Relaxed structures from a DFT study of the reaction O-H* + O-Ti(OEt)3* → (O)2Ti(OEt)2* + EtOH (later ligand exchange; following O-H* + Ti(OEt)4 → O-Ti(OEt)3* + EtOH; the grafted Ti is bonded to one O and one OH of the surface) on hydroxylated anatase TiO2(001), with 4.7 terminal OH per nm²

They can include metastable forms and reference structures, such as a clean host or a free molecule. Learned potentials proposed many of the starting structures, and made any amorphous part.

A slab (C6H26O81Ti37), relaxed in r2SCAN+rVV10 with the first 63 atoms held:
150
Lattice="11.3252 0 0 0 11.3252 0 0 0 27.5" pbc="T T F"
H 8.209 0.358 6
H 1.219 0.565 6.51
H 5.074 3.08 6.616
O 7.602 0.597 6.709
H 11.316 2.146 6.725
O 0.296 0.587 6.818
O 3.492 0.589 6.821
H 3.692 1.567 6.768
H 7.426 2.144 6.76
O 11.254 3.138 6.788
O 4.137 3.077 6.883
O 7.269 3.125 6.881
O 0.017 5.879 7.621
O 3.733 5.895 7.627
O 7.56 5.909 7.598
O 11.28 9.149 7.622
O 3.805 9.166 7.598
O 7.571 9.197 7.658
Ti 11.31 4.165 8.206
Ti 3.755 10.856 8.22
Ti 7.536 10.867 8.233
Ti 3.772 4.221 8.28
Ti 7.527 4.213 8.252
Ti 11.322 10.812 8.269
Ti -0.001 7.499 8.414
Ti 3.772 7.538 8.405
Ti 7.549 7.511 8.417
O 5.666 11.151 8.643
O 1.909 3.917 8.657
O 9.411 4.004 8.693
O 9.453 11.131 8.65
O 5.644 4.198 8.778
O 5.663 7.532 8.775
O 9.434 7.519 8.785
O 1.884 7.566 8.78
O 1.871 10.9 8.752
O 3.765 3.738 10.233
O 7.541 3.722 10.218
O 11.323 3.737 10.187
O 7.551 11.246 10.197
O 11.315 11.25 10.237
O 3.781 11.277 10.204
O 3.774 7.502 10.328
O 7.546 7.479 10.333
O 11.324 7.494 10.337
Ti 1.874 3.714 10.639
Ti 9.431 3.734 10.633
Ti 5.655 11.305 10.639
Ti 9.438 11.298 10.65
Ti 5.659 3.75 10.664
Ti 1.887 7.501 10.727
Ti 5.658 7.518 10.728
Ti 9.437 7.509 10.728
Ti 1.89 11.271 10.658
O 1.876 1.839 11.058
O 5.665 1.846 11.059
O 9.434 1.844 11.06
O 1.883 5.615 11.093
O 5.657 5.631 11.125
O 9.435 5.617 11.103
O 1.894 9.389 11.119
O 5.66 9.404 11.093
O 9.427 9.398 11.096
O 5.62 11.297 12.616
O 9.461 11.288 12.621
O 1.871 3.729 12.676
O 5.676 3.728 12.689
O 9.417 3.722 12.695
O 1.885 7.511 12.669
O 5.654 7.52 12.701
O 9.445 7.505 12.697
O 1.893 11.29 12.651
Ti 1.889 9.413 13.034
Ti 5.653 9.417 13.021
Ti 9.45 9.404 13.02
Ti 5.652 1.844 13.088
Ti 9.424 1.834 13.091
Ti 1.879 1.858 13.095
Ti 1.886 5.616 13.102
Ti 5.698 5.594 13.129
Ti 9.41 5.59 13.136
O 0.009 9.401 13.425
O 3.769 9.409 13.43
O 7.55 9.44 13.378
O 3.759 1.838 13.537
O 7.541 1.768 13.502
O 11.318 1.808 13.518
O 3.784 5.63 13.54
O 11.313 5.616 13.568
O 7.546 5.658 13.556
O 5.657 1.622 15.028
O 9.439 1.606 15.05
O 1.901 6.053 14.995
O 1.887 9.403 15
O 9.445 9.44 14.958
O 5.664 9.498 14.966
O 1.861 1.668 15.067
O 5.641 5.73 15.146
O 9.438 5.72 15.151
Ti 0 9.406 15.345
Ti 3.777 9.443 15.344
Ti 7.555 9.457 15.276
Ti 3.757 1.445 15.521
Ti 11.317 1.403 15.49
Ti 7.506 1.537 15.51
H 8.774 3.74 15.532
Ti 0.013 6.086 15.52
Ti 3.776 6.111 15.482
Ti 7.523 6.004 15.657
O 7.869 3.55 15.821
O 7.544 7.768 15.963
O 7.605 11.126 16.014
O 3.848 7.791 16.113
O 11.267 7.777 16.147
O 11.316 11.056 16.132
O 3.76 11.074 16.152
O 3.828 2.505 16.928
O 11.241 2.539 16.923
H 0.282 4.055 16.933
O 3.399 5.033 16.941
O 0.368 5.053 16.942
H 3.711 3.497 16.969
H 2.447 5.056 17.161
O 7.018 1.947 17.408
O 7.425 5.497 17.378
H 10.453 2.674 17.5
H 5.9 0.253 17.721
Ti 7.628 3.755 17.915
C 6.387 1.023 18.319
O 9.324 3.502 18.525
H 8.197 11.245 18.696
H 5.619 1.578 18.857
H 10.195 6.031 18.897
H 5.29 5.474 19.146
C 7.413 0.43 19.257
H 3.944 3.363 19.325
O 6.582 3.901 19.353
H 11.101 3.781 19.481
C 10.046 4.021 19.644
C 9.856 5.513 19.795
H 7.869 1.207 19.875
C 5.541 4.701 19.881
H 6.932 11.032 19.919
H 8.806 5.757 19.967
C 4.328 3.86 20.216
H 9.708 3.485 20.538
H 3.539 4.497 20.623
H 10.438 5.873 20.646
H 5.928 5.196 20.779
H 4.577 3.102 20.961

A slab (C6H26O81Ti37), relaxed in r2SCAN+rVV10 with the first 63 atoms held:
150
Lattice="11.3252 0 0 0 11.3252 0 0 0 27.5" pbc="T T F"
H 8.209 0.358 6
H 1.219 0.565 6.51
H 5.074 3.08 6.616
O 7.602 0.597 6.709
H 11.316 2.146 6.725
O 0.296 0.587 6.818
O 3.492 0.589 6.821
H 3.692 1.567 6.768
H 7.426 2.144 6.76
O 11.254 3.138 6.788
O 4.137 3.077 6.883
O 7.269 3.125 6.881
O 0.017 5.879 7.621
O 3.733 5.895 7.627
O 7.56 5.909 7.598
O 11.28 9.149 7.622
O 3.805 9.166 7.598
O 7.571 9.197 7.658
Ti 11.31 4.165 8.206
Ti 3.755 10.856 8.22
Ti 7.536 10.867 8.233
Ti 3.772 4.221 8.28
Ti 7.527 4.213 8.252
Ti 11.322 10.812 8.269
Ti -0.001 7.499 8.414
Ti 3.772 7.538 8.405
Ti 7.549 7.511 8.417
O 5.666 11.151 8.643
O 1.909 3.917 8.657
O 9.411 4.004 8.693
O 9.453 11.131 8.65
O 5.644 4.198 8.778
O 5.663 7.532 8.775
O 9.434 7.519 8.785
O 1.884 7.566 8.78
O 1.871 10.9 8.752
O 3.765 3.738 10.233
O 7.541 3.722 10.218
O 11.323 3.737 10.187
O 7.551 11.246 10.197
O 11.315 11.25 10.237
O 3.781 11.277 10.204
O 3.774 7.502 10.328
O 7.546 7.479 10.333
O 11.324 7.494 10.337
Ti 1.874 3.714 10.639
Ti 9.431 3.734 10.633
Ti 5.655 11.305 10.639
Ti 9.438 11.298 10.65
Ti 5.659 3.75 10.664
Ti 1.887 7.501 10.727
Ti 5.658 7.518 10.728
Ti 9.437 7.509 10.728
Ti 1.89 11.271 10.658
O 1.876 1.839 11.058
O 5.665 1.846 11.059
O 9.434 1.844 11.06
O 1.883 5.615 11.093
O 5.657 5.631 11.125
O 9.435 5.617 11.103
O 1.894 9.389 11.119
O 5.66 9.404 11.093
O 9.427 9.398 11.096
O 1.884 11.284 12.646
O 5.625 11.302 12.624
O 9.451 11.294 12.622
O 1.875 3.717 12.676
O 5.67 3.722 12.688
O 9.422 3.712 12.696
O 1.894 7.503 12.682
O 5.658 7.526 12.692
O 9.448 7.512 12.694
Ti 1.887 9.403 13.033
Ti 5.655 9.42 13.019
Ti 9.448 9.406 13.019
Ti 9.422 1.84 13.095
Ti 1.864 1.853 13.079
Ti 5.646 1.861 13.083
Ti 1.902 5.607 13.128
Ti 5.707 5.613 13.134
Ti 9.415 5.596 13.129
O 0.008 9.38 13.421
O 3.77 9.375 13.425
O 7.55 9.432 13.379
O 3.751 1.792 13.515
O 7.524 1.759 13.535
O 11.31 1.791 13.519
O 7.561 5.642 13.513
O 0.001 5.612 13.565
O 3.793 5.598 13.568
O 1.905 5.965 15.038
O 1.888 9.44 14.995
O 5.661 9.518 14.965
O 9.445 9.513 14.954
O 1.863 1.672 15.064
O 9.443 1.663 15.078
O 5.61 1.777 15.08
O 9.427 5.792 15.107
O 5.698 5.872 15.086
Ti 3.777 9.419 15.335
Ti 11.323 9.419 15.339
Ti 7.556 9.506 15.277
Ti 3.753 1.437 15.482
Ti 11.312 1.409 15.501
Ti 7.502 1.6 15.526
H 8.782 3.805 15.549
Ti 0.013 6.099 15.515
Ti 3.794 6.094 15.524
Ti 7.54 6.079 15.642
O 7.879 3.603 15.834
O 7.577 7.846 15.988
O 7.568 11.191 16.009
O 3.827 7.811 16.139
O 11.271 7.807 16.137
O 3.763 11.102 16.104
O 11.322 11.075 16.142
O 0.142 5.071 16.942
O 3.801 5.052 16.944
O 0.012 2.498 16.988
O 3.585 2.493 17.014
H 0.234 4.083 16.954
H 3.764 4.057 16.993
O 7.016 2.014 17.421
H 2.711 2.414 17.421
O 7.472 5.57 17.357
H 10.541 2.637 17.55
H 5.912 0.315 17.754
Ti 7.646 3.831 17.919
C 6.407 1.091 18.342
O 9.334 3.544 18.536
H 8.214 11.302 18.69
H 5.256 6.204 18.85
H 5.645 1.641 18.897
H 10.144 6.088 18.882
C 7.449 0.503 19.264
O 6.593 3.93 19.35
H 4.549 3.865 19.359
H 11.117 3.866 19.468
C 10.059 4.083 19.643
C 9.848 5.573 19.794
H 7.93 1.287 19.853
C 5.365 4.341 19.916
C 5.22 5.847 19.878
H 8.801 5.8 20.007
H 6.981 11.122 19.951
H 4.257 6.132 20.307
H 6.016 6.326 20.45
H 9.744 3.545 20.545
H 10.458 5.946 20.619
H 5.335 3.966 20.945

A slab (C6H26O81Ti37), relaxed in r2SCAN+rVV10 with the first 63 atoms held:
150
Lattice="11.3252 0 0 0 11.3252 0 0 0 27.5" pbc="T T F"
H 8.209 0.358 6
H 1.219 0.565 6.51
H 5.074 3.08 6.616
O 7.602 0.597 6.709
H 11.316 2.146 6.725
O 0.296 0.587 6.818
O 3.492 0.589 6.821
H 3.692 1.567 6.768
H 7.426 2.144 6.76
O 11.254 3.138 6.788
O 4.137 3.077 6.883
O 7.269 3.125 6.881
O 0.017 5.879 7.621
O 3.733 5.895 7.627
O 7.56 5.909 7.598
O 11.28 9.149 7.622
O 3.805 9.166 7.598
O 7.571 9.197 7.658
Ti 11.31 4.165 8.206
Ti 3.755 10.856 8.22
Ti 7.536 10.867 8.233
Ti 3.772 4.221 8.28
Ti 7.527 4.213 8.252
Ti 11.322 10.812 8.269
Ti -0.001 7.499 8.414
Ti 3.772 7.538 8.405
Ti 7.549 7.511 8.417
O 9.453 11.131 8.65
O 5.666 11.151 8.643
O 1.91 3.917 8.657
O 9.411 4.004 8.693
O 5.644 4.198 8.778
O 5.663 7.532 8.775
O 9.434 7.519 8.785
O 1.884 7.566 8.78
O 1.871 10.9 8.752
O 3.765 3.738 10.233
O 7.541 3.722 10.218
O 11.323 3.737 10.187
O 7.551 11.246 10.197
O 11.315 11.25 10.237
O 3.781 11.277 10.204
O 3.774 7.502 10.328
O 7.546 7.479 10.333
O 11.324 7.494 10.337
Ti 1.874 3.714 10.639
Ti 9.431 3.734 10.633
Ti 5.655 11.305 10.639
Ti 9.438 11.298 10.65
Ti 5.659 3.75 10.664
Ti 1.887 7.501 10.727
Ti 5.658 7.518 10.728
Ti 9.437 7.51 10.728
Ti 1.89 11.271 10.658
O 1.876 1.839 11.058
O 5.665 1.846 11.06
O 9.434 1.844 11.06
O 1.883 5.615 11.093
O 5.657 5.632 11.125
O 9.435 5.617 11.103
O 1.894 9.389 11.119
O 5.66 9.404 11.093
O 9.427 9.398 11.096
O 5.651 11.284 12.602
O 9.433 11.301 12.639
O 1.884 3.721 12.666
O 5.662 3.723 12.699
O 9.422 3.726 12.673
O 1.904 7.501 12.691
O 5.655 7.521 12.693
O 9.408 7.51 12.685
O 1.894 11.298 12.655
Ti 1.896 9.416 13.031
Ti 5.658 9.409 13.024
Ti 9.419 9.423 13.02
Ti 5.658 1.828 13.076
Ti 1.883 1.864 13.115
Ti 9.445 1.877 13.103
Ti 1.874 5.604 13.116
Ti 5.659 5.596 13.123
Ti 9.429 5.609 13.117
O 3.778 9.418 13.43
O 7.536 9.415 13.421
O 11.321 9.378 13.371
O 3.771 1.828 13.532
O 7.558 1.804 13.509
O 11.319 1.817 13.542
O 3.771 5.633 13.547
O 11.318 5.61 13.514
O 7.532 5.63 13.563
O 5.675 1.407 14.965
O 1.887 9.45 14.977
O 5.658 9.442 14.992
O 9.426 9.433 14.961
O 1.904 1.756 15.104
O 9.407 1.787 15.118
O 1.886 5.789 15.082
O 5.64 5.823 15.103
O 9.431 5.809 15.062
Ti 3.771 9.42 15.344
Ti 7.546 9.402 15.341
Ti 11.318 9.364 15.257
Ti 3.796 1.403 15.503
Ti 7.551 1.388 15.467
Ti 0.007 1.582 15.539
Ti 11.302 5.8 15.53
Ti 3.766 6.063 15.509
Ti 7.547 6.056 15.546
O 11.322 7.674 15.832
O 11.301 11.171 15.89
O 11.32 3.873 15.991
O 3.738 7.76 16.106
O 7.563 7.77 16.135
O 7.609 11.051 16.137
O 3.729 11.051 16.161
O 4.16 2.461 16.903
O 7.134 2.501 16.885
H 4.059 3.46 16.909
H 7.469 4.049 16.999
O 3.722 4.975 16.98
O 7.599 5.037 16.99
H 6.174 2.48 17.08
O 0.04 1.894 17.491
H 2.932 4.794 17.541
O 11.233 5.773 17.535
Ti 0.076 3.858 17.866
H 1.652 7.787 17.874
H 11.226 1.147 18.077
H 10.48 7.576 18.13
O 1.778 3.943 18.545
C 11.163 6.814 18.512
C 1.212 7.385 18.788
H 8.352 2.974 18.978
H 2.679 2.173 19.055
O 10.248 3.721 19.226
H 1.879 6.617 19.181
H 4.309 4.025 19.428
H 8.172 5.423 19.405
H 10.725 6.378 19.415
C 2.364 3.103 19.539
H 1.139 8.187 19.526
C 8.962 3.454 19.749
C 3.55 3.795 20.176
C 8.302 4.728 20.234
H 1.604 2.866 20.294
H 9.085 2.744 20.577
H 7.317 4.499 20.646
H 3.244 4.724 20.659
H 3.995 3.144 20.931
H 8.901 5.199 21.016

A slab (C6H26O81Ti37), relaxed in r2SCAN+rVV10 with the first 63 atoms held:
150
Lattice="11.3252 0 0 0 11.3252 0 0 0 27.5" pbc="T T F"
H 8.209 0.358 6
H 1.219 0.565 6.51
H 5.074 3.08 6.616
O 7.602 0.597 6.709
H 11.316 2.146 6.725
O 0.296 0.587 6.818
O 3.492 0.589 6.821
H 3.692 1.567 6.768
H 7.426 2.144 6.76
O 11.254 3.138 6.788
O 4.137 3.077 6.883
O 7.269 3.125 6.881
O 0.017 5.879 7.621
O 3.733 5.895 7.627
O 7.56 5.909 7.598
O 11.28 9.149 7.622
O 3.805 9.166 7.598
O 7.571 9.197 7.658
Ti 11.31 4.165 8.206
Ti 3.755 10.856 8.22
Ti 7.536 10.867 8.233
Ti 3.772 4.221 8.28
Ti 7.527 4.213 8.252
Ti 11.322 10.812 8.269
Ti -0.001 7.499 8.414
Ti 3.772 7.538 8.405
Ti 7.549 7.511 8.417
O 5.666 11.151 8.643
O 1.909 3.917 8.657
O 9.411 4.004 8.693
O 9.453 11.131 8.65
O 5.644 4.198 8.778
O 5.663 7.532 8.775
O 9.434 7.519 8.785
O 1.884 7.566 8.78
O 1.871 10.9 8.752
O 3.765 3.738 10.233
O 7.541 3.722 10.218
O 11.323 3.737 10.187
O 7.551 11.246 10.197
O 11.315 11.25 10.237
O 3.781 11.277 10.204
O 3.774 7.502 10.328
O 7.546 7.479 10.333
O 11.324 7.494 10.337
Ti 1.874 3.714 10.639
Ti 9.431 3.734 10.633
Ti 5.655 11.305 10.639
Ti 9.438 11.298 10.65
Ti 5.659 3.75 10.664
Ti 1.887 7.501 10.727
Ti 5.658 7.518 10.728
Ti 9.437 7.509 10.728
Ti 1.89 11.271 10.658
O 1.876 1.839 11.058
O 5.665 1.846 11.059
O 9.434 1.844 11.06
O 1.883 5.615 11.093
O 5.657 5.631 11.125
O 9.435 5.617 11.103
O 1.894 9.389 11.119
O 5.66 9.404 11.093
O 9.427 9.398 11.096
O 5.619 11.296 12.616
O 9.46 11.287 12.621
O 1.872 3.728 12.675
O 5.674 3.727 12.689
O 9.416 3.721 12.695
O 1.883 7.512 12.667
O 5.654 7.519 12.701
O 9.446 7.504 12.697
O 1.894 11.29 12.652
Ti 1.89 9.414 13.034
Ti 5.652 9.416 13.021
Ti 9.451 9.405 13.02
Ti 5.65 1.843 13.089
Ti 9.423 1.835 13.092
Ti 1.88 1.859 13.096
Ti 1.885 5.617 13.1
Ti 5.697 5.593 13.13
Ti 9.41 5.589 13.136
O 0.01 9.399 13.425
O 3.768 9.405 13.43
O 7.55 9.44 13.376
O 3.758 1.839 13.539
O 7.54 1.771 13.502
O 11.319 1.808 13.519
O 3.784 5.627 13.54
O 11.313 5.615 13.566
O 7.546 5.657 13.556
O 5.656 1.623 15.029
O 9.438 1.608 15.049
O 1.899 6.071 14.988
O 1.887 9.401 15
O 9.445 9.442 14.957
O 5.663 9.501 14.965
O 1.861 1.677 15.072
O 5.64 5.733 15.148
O 9.439 5.721 15.149
Ti -0.001 9.406 15.345
Ti 3.776 9.441 15.346
Ti 7.554 9.459 15.274
Ti 3.757 1.446 15.527
Ti 11.317 1.405 15.491
Ti 7.506 1.537 15.511
H 8.773 3.746 15.548
Ti 0.013 6.087 15.517
Ti 3.774 6.112 15.48
Ti 7.524 6.011 15.656
O 7.868 3.546 15.832
O 7.542 7.774 15.965
O 7.607 11.126 16.013
O 3.852 7.791 16.117
O 11.264 7.778 16.148
O 11.318 11.058 16.13
O 3.758 11.074 16.151
O 3.834 2.498 16.942
O 11.23 2.54 16.927
H 0.277 4.051 16.93
O 0.377 5.049 16.932
O 3.379 5.023 16.924
H 3.701 3.489 16.975
H 2.423 5.045 17.131
O 7.016 1.94 17.404
O 7.444 5.505 17.372
H 10.443 2.672 17.504
H 5.904 0.241 17.709
Ti 7.615 3.758 17.916
C 6.388 1.012 18.31
O 9.308 3.507 18.533
H 8.198 11.235 18.684
H 5.614 1.559 18.85
H 5.212 6.127 18.814
H 10.18 6.038 18.874
C 7.414 0.419 19.247
H 4.503 3.775 19.315
O 6.546 3.848 19.333
H 11.086 3.794 19.484
C 10.031 4.037 19.646
C 9.844 5.532 19.779
C 5.164 5.764 19.84
H 7.871 1.195 19.864
C 5.308 4.257 19.881
H 6.936 11.018 19.908
H 8.795 5.779 19.952
H 4.2 6.052 20.263
H 5.957 6.242 20.417
H 9.694 3.513 20.547
H 10.429 5.902 20.623
H 5.265 3.886 20.911

A slab (C4H20O80Ti37), relaxed in r2SCAN+rVV10 with the first 63 atoms held:
141
Lattice="11.3252 0 0 0 11.3252 0 0 0 27.5" pbc="T T F"
H 8.209 0.358 6
H 1.219 0.565 6.51
H 5.074 3.08 6.616
O 7.602 0.597 6.709
H 11.316 2.146 6.725
O 0.296 0.587 6.818
O 3.492 0.589 6.821
H 3.692 1.567 6.768
H 7.426 2.144 6.76
O 11.254 3.138 6.788
O 4.137 3.077 6.883
O 7.269 3.125 6.881
O 0.017 5.879 7.621
O 3.733 5.895 7.627
O 7.56 5.909 7.598
O 11.28 9.149 7.622
O 3.805 9.166 7.598
O 7.571 9.197 7.658
Ti 11.31 4.165 8.206
Ti 3.755 10.856 8.22
Ti 7.536 10.867 8.233
Ti 3.772 4.221 8.28
Ti 7.527 4.213 8.252
Ti 11.322 10.812 8.269
Ti -0.001 7.499 8.414
Ti 3.772 7.538 8.405
Ti 7.549 7.511 8.417
O 5.666 11.151 8.643
O 1.909 3.917 8.657
O 9.411 4.004 8.693
O 9.453 11.131 8.65
O 5.644 4.198 8.778
O 5.663 7.532 8.775
O 9.434 7.519 8.785
O 1.884 7.566 8.78
O 1.871 10.9 8.752
O 3.765 3.738 10.233
O 7.541 3.722 10.218
O 11.323 3.737 10.187
O 7.551 11.246 10.197
O 11.315 11.25 10.237
O 3.781 11.277 10.204
O 3.774 7.502 10.328
O 7.546 7.479 10.333
O 11.324 7.494 10.337
Ti 1.874 3.714 10.639
Ti 9.431 3.734 10.633
Ti 5.655 11.305 10.639
Ti 9.438 11.298 10.65
Ti 5.659 3.75 10.664
Ti 1.887 7.501 10.727
Ti 5.658 7.518 10.728
Ti 9.437 7.509 10.728
Ti 1.89 11.271 10.658
O 1.876 1.839 11.058
O 5.665 1.846 11.059
O 9.434 1.844 11.06
O 1.883 5.615 11.093
O 5.657 5.631 11.125
O 9.435 5.617 11.103
O 1.894 9.389 11.119
O 5.66 9.404 11.093
O 9.427 9.398 11.096
O 5.64 11.293 12.617
O 9.437 11.291 12.629
O 1.877 3.726 12.676
O 5.666 3.728 12.691
O 9.425 3.726 12.682
O 1.884 7.511 12.668
O 5.657 7.516 12.698
O 9.437 7.505 12.69
O 1.886 11.292 12.653
Ti 1.883 9.413 13.038
Ti 5.65 9.416 13.026
Ti 9.436 9.41 13.024
Ti 5.651 1.838 13.099
Ti 1.879 1.855 13.108
Ti 9.421 1.851 13.098
Ti 1.885 5.61 13.094
Ti 5.672 5.591 13.12
Ti 9.435 5.589 13.125
O 3.766 9.42 13.432
O 7.544 9.425 13.404
O 11.323 9.406 13.428
O 3.76 1.847 13.546
O 7.543 1.821 13.513
O 11.313 1.825 13.533
O 3.786 5.625 13.535
O 11.322 5.608 13.549
O 7.545 5.637 13.571
O 5.663 1.519 15.019
O 1.902 6.047 14.986
O 1.88 9.384 14.996
O 5.659 9.439 14.97
O 9.431 9.397 14.968
O 9.422 1.598 15.051
O 1.861 1.651 15.073
O 5.647 5.754 15.137
O 9.448 5.803 15.1
Ti 7.544 9.39 15.318
Ti 11.318 9.399 15.347
Ti 3.77 9.422 15.353
Ti 3.772 1.414 15.53
Ti 7.531 1.351 15.5
Ti 11.314 1.409 15.505
Ti 0.02 6.09 15.512
Ti 3.777 6.098 15.485
Ti 7.558 6.048 15.56
O 7.53 7.747 16.1
O 3.828 7.767 16.131
O 7.57 11.002 16.139
O 11.302 11.054 16.121
O 11.285 7.774 16.158
O 3.745 11.04 16.159
O 3.857 2.475 16.929
O 11.241 2.524 16.948
H 0.23 4.041 16.92
O 0.332 5.04 16.922
O 3.389 4.998 16.921
O 7.467 2.337 16.976
H 3.73 3.465 16.97
H 2.437 5.015 17.141
O 7.615 5.143 17.101
H 10.507 2.626 17.6
Ti 7.762 3.679 18.146
H 5.302 6.04 18.711
O 9.471 3.454 18.758
H 10.108 6.06 18.928
H 4.534 3.715 19.283
O 6.569 3.795 19.452
H 11.311 3.948 19.484
C 5.16 5.733 19.748
C 10.261 4.085 19.763
C 5.29 4.231 19.881
C 9.932 5.557 19.88
H 4.163 6.05 20.059
H 8.889 5.7 20.173
H 5.898 6.243 20.37
H 10.561 6.026 20.639
H 10.091 3.563 20.711
H 5.172 3.917 20.923

A slab (C4H20O80Ti37), relaxed in r2SCAN+rVV10 with the first 63 atoms held:
141
Lattice="11.3252 0 0 0 11.3252 0 0 0 27.5" pbc="T T F"
H 8.209 0.358 6
H 1.219 0.565 6.51
H 5.074 3.08 6.616
O 7.602 0.597 6.709
H 11.316 2.146 6.725
O 0.296 0.587 6.818
O 3.492 0.589 6.821
H 3.692 1.567 6.768
H 7.426 2.144 6.76
O 11.254 3.138 6.788
O 4.137 3.077 6.883
O 7.269 3.125 6.881
O 0.017 5.879 7.621
O 3.733 5.895 7.627
O 7.56 5.909 7.598
O 11.28 9.149 7.622
O 3.805 9.166 7.598
O 7.571 9.197 7.658
Ti 11.31 4.165 8.206
Ti 3.755 10.856 8.22
Ti 7.536 10.867 8.233
Ti 3.772 4.221 8.28
Ti 7.527 4.213 8.252
Ti 11.322 10.812 8.269
Ti -0.001 7.499 8.414
Ti 3.772 7.538 8.405
Ti 7.549 7.511 8.417
O 5.666 11.151 8.643
O 1.909 3.917 8.657
O 9.411 4.004 8.693
O 9.453 11.131 8.65
O 5.644 4.198 8.778
O 5.663 7.532 8.775
O 9.434 7.519 8.785
O 1.884 7.566 8.78
O 1.871 10.9 8.752
O 3.765 3.738 10.233
O 7.541 3.722 10.218
O 11.323 3.737 10.187
O 7.551 11.246 10.197
O 11.315 11.25 10.237
O 3.781 11.277 10.204
O 3.774 7.502 10.328
O 7.546 7.479 10.333
O 11.324 7.494 10.337
Ti 1.874 3.714 10.639
Ti 9.431 3.734 10.633
Ti 5.655 11.305 10.639
Ti 9.438 11.298 10.65
Ti 5.659 3.75 10.664
Ti 1.887 7.501 10.727
Ti 5.658 7.518 10.728
Ti 9.437 7.509 10.728
Ti 1.89 11.271 10.658
O 1.876 1.839 11.058
O 5.665 1.846 11.059
O 9.434 1.844 11.06
O 1.883 5.615 11.093
O 5.657 5.631 11.125
O 9.435 5.617 11.103
O 1.894 9.389 11.119
O 5.66 9.404 11.093
O 9.427 9.398 11.096
O 5.642 11.294 12.618
O 9.436 11.291 12.627
O 1.877 3.726 12.675
O 5.665 3.729 12.691
O 9.426 3.726 12.682
O 1.883 7.511 12.67
O 5.658 7.516 12.698
O 9.436 7.506 12.69
O 1.887 11.292 12.652
Ti 1.884 9.414 13.037
Ti 5.65 9.416 13.025
Ti 9.435 9.41 13.024
Ti 5.651 1.839 13.099
Ti 1.88 1.854 13.107
Ti 9.419 1.851 13.097
Ti 1.884 5.61 13.094
Ti 5.672 5.591 13.12
Ti 9.436 5.59 13.124
O 3.766 9.42 13.43
O 7.544 9.424 13.405
O 11.323 9.41 13.427
O 3.762 1.847 13.547
O 7.543 1.825 13.515
O 11.313 1.826 13.531
O 3.786 5.628 13.535
O 11.322 5.611 13.549
O 7.545 5.638 13.572
O 5.664 1.518 15.021
O 9.421 1.581 15.048
O 1.901 6.033 14.99
O 1.88 9.384 14.995
O 5.658 9.433 14.97
O 9.431 9.396 14.968
O 1.862 1.639 15.07
O 5.647 5.749 15.139
O 9.448 5.799 15.1
Ti 7.544 9.386 15.318
Ti 11.318 9.4 15.346
Ti 3.77 9.419 15.353
Ti 7.531 1.346 15.502
Ti 3.773 1.41 15.53
Ti 11.314 1.402 15.5
Ti 0.019 6.088 15.517
Ti 3.777 6.093 15.487
Ti 7.559 6.043 15.56
O 7.529 7.743 16.098
O 3.825 7.763 16.128
O 7.566 10.997 16.141
O 11.303 11.052 16.126
O 11.29 7.774 16.153
O 3.747 11.036 16.16
O 3.851 2.472 16.929
O 11.241 2.53 16.932
H 0.228 4.052 16.925
O 3.394 4.997 16.929
O 0.324 5.051 16.938
O 7.479 2.329 16.981
H 3.727 3.462 16.972
O 7.619 5.138 17.102
H 2.445 5.021 17.156
H 10.524 2.631 17.6
Ti 7.769 3.674 18.148
H 5.307 6.03 18.722
O 9.475 3.476 18.773
H 4.56 3.696 19.278
H 0.757 3.141 19.392
H 10.544 5.101 19.421
O 6.593 3.796 19.47
C 10.21 4.133 19.806
C 5.162 5.719 19.757
C 5.306 4.218 19.886
H 4.161 6.026 20.064
C 0.07 3.292 20.226
H 5.892 6.232 20.384
H 11.069 2.316 20.588
H 9.54 4.306 20.655
H 5.18 3.898 20.926
H 0.612 3.795 21.03
